[r2SCAN meta-GGA] monoclinic Al2CrC2 in C2, no. 5, (40-1) face: surface energy = 1.76 J/m²
[HSEsol] Mg5Be11Ga2Te18 in P1: computed least direct gap = 0.89 eV, density = 4.80 g/cm³
[r2SCAN meta-GGA] W10FeAl in P3m1: largest atomic moment = 2.69 μB, magnetisation = 0.00 T, size of the spin polarisation at Fermi level = 0.00 %, lead of parallel spins over the best other order = -175 meV per magnetic atom
[r2SCAN+rVV10] triclinic NbNiF8 in P-1, no. 2: formation energy = -2.79 eV per atom
[r2SCAN meta-GGA] rhombohedral TlZr3P2S2 in R-3m, no. 166, (0001) face: surface energy = 0.20 J/m²
[HSEsol] tetragonal Be2Hg16GdLiSe20 in P-4, no. 81: largest atomic moment = 7.01 μB, magnetisation = 0.08 T
[r2SCAN+U] rhombohedral TiWP3O12 in R3c, no. 161: energy of a vacancy of O in a face = 3.27 eV
[r2SCAN+rVV10] rhombohedral Zn4CuLaSr3Na2Si5 in R3m, no. 160: density = 4.23 g/cm³, energy above competing phases = 45 meV/atom, states at Fermi level = 0.22 per eV per atom
[r2SCAN meta-GGA] 6H-SiC in P6_3mc, no. 186, (20-23) face (remark: may be polar): surface energy = 3.57 J/m² [observed: SiC (phase not stated): mean surface energy = 2.8 J/m² (ceramic)]
[r2SCAN meta-GGA] BaSc2Se4 in Pnma, neutral Se vacancy: change of the net moment by a vacancy = 1.09 μB
[r2SCAN meta-GGA] orthorhombic RuReMo2NbTi2 in Pnma, no. 62: shear modulus = 117 GPa, Young's modulus = 300 GPa
[r2SCAN+rVV10] CaAs2O6 in P-31m: density = 4.64 g/cm³, cohesive energy = 4.83 eV/atom
[r2SCAN meta-GGA] Ni4Al3Ge in Im-3m, (110) surface, slab: large: adsorption energy of Cl by r2SCAN = -1.04 eV, adsorption energy of OH by r2SCAN = -0.70 eV, adsorption energy of Cl less that of OH by r2SCAN = -0.34 eV
[r2SCAN+rVV10] orthorhombic Ni3B in Pnma, no. 62, (301) face, no spin: work function = 5.08 eV
[r2SCAN meta-GGA] hexagonal Al2W6C5 in P6_3/mmc, no. 194, neutral aluminum vacancy: change of the net moment by a vacancy = 0.00 μB
[r2SCAN meta-GGA] tetragonal Sc8Si5 in I4/mcm, no. 140 (remark: the magnetic order is undecided): net magnetic moment = 0.23 μB per atom
[r2SCAN meta-GGA] Li2CrO4 in R-3, interstitial Cu: change of the cell's net moment with one Cu atom added = 1 μB
[r2SCAN+rVV10] monoclinic InSe2 in C2/m, no. 12: density = 5.77 g/cm³, energy above competing phases = 50 meV/atom, cohesive energy = 3.18 eV/atom
[r2SCAN meta-GGA] orthorhombic GaNi6Ge2Sb in Pmc2_1, no. 26: net magnetic moment = 0.00 μB per atom
[r2SCANh] triclinic Sn3Ti16TeO40 in P1, no. 1: computed band gap = 2.30 eV
[HSE06 hybrid DFT] MgZnO2 in P3m1: volume = 11.9 Å³ per atom
[revTPSS] In8Ge7O24(CO4) in P1: computed band gap = 1.88 eV
[r2SCAN+rVV10] tetragonal Al2MgSe4 in I-4, no. 82, (103) face: surface energy = 0.77 J/m²
[r2SCAN+rVV10] trigonal Ti9S28 in P321, no. 150, (10-12) face: surface energy = 0.18 J/m²
[HSE06 hybrid DFT] orthorhombic BaGe in P2_12_12_1, no. 19: computed band gap = 0.36 eV
[r2SCAN+U] orthorhombic V4CdMg3F16 in Immm, no. 71: largest atomic moment = 2.27 μB, magnetisation = 0.00 T, lead of parallel spins over the best other order = -15 meV per magnetic atom
[a fit to the RPA's screening (on r2SCAN's bands)] orthorhombic Sc2TeSe2 in Fddd, no. 70: inverse range of the screening = 1.22 Å⁻¹
[r2SCAN+rVV10] Ta24InSe7 in P4mm, (001) surface: surface energy = 0.35 J/m²
[r2SCAN+rVV10] rhombohedral SnGe4O25As6 in R-3, no. 148: density = 4.01 g/cm³, energy above competing phases = 29 meV/atom, cohesive energy = 4.55 eV/atom
[r2SCAN meta-GGA] orthorhombic VCuK2Te4 in Fddd, no. 70: electronic permittivity by r2SCAN = 9.46
[r2SCAN meta-GGA] Sr2Rh3 in R-3m, (0001) surface: surface energy = 0.38 J/m²
[r2SCAN meta-GGA] K2W3S4 in Pm-3m, (100) surface: surface energy = 0.35 J/m²